DFT results

Calculations on half-Heusler LuNiBi in F-43m with HSE06 yield a calculated direct band gap of 0.74 eV, a calculated energy gap including spin-orbit interaction of 0.08 eV and a calculated direct gap Eg,dir with spin-orbit coupling included of 0.67 eV. Calculations on FeGa2Cl8 in C2/c with HSE06 yield a calculated direct band gap of 3.90 eV. Calculations on AgNpBr5 in C2/c with r2SCAN+U yield a calculated direct band gap of 1.53 eV and a calculated energy gap including spin-orbit interaction of 1.42 eV. With HSE06, we obtain for FeBr2·4H2O in P21/c a calculated direct band gap of 4.19 eV. Calculations on Bi2Sn2Se5 in P-3m1 with r2SCAN+rVV10 yield a calculated direct band gap of 0.46 eV and a calculated energy gap including spin-orbit interaction of 0.00 eV. With GW (G₀W₀@r2SCAN), we obtain for MgCdSe2 in P-4m2 a calculated direct band gap of 3.08 eV, a spectral weight of the quasiparticle peak at the VBM of 0.78, a Z factor at the conduction band edge of 0.81, a calculated energy gap including spin-orbit interaction of 2.96 eV and a calculated direct gap Eg,dir with spin-orbit coupling included of 2.96 eV. With HSE06, we obtain for CaBiBS4 in C2/m a calculated direct band gap of 2.56 eV, a calculated energy gap including spin-orbit interaction of 2.39 eV and a calculated direct gap Eg,dir with spin-orbit coupling included of 2.47 eV. Calculations on DyFeGe2O7 in C2/m with HSE06 (remark: 4f levels left out) yield a calculated direct band gap of 4.19 eV.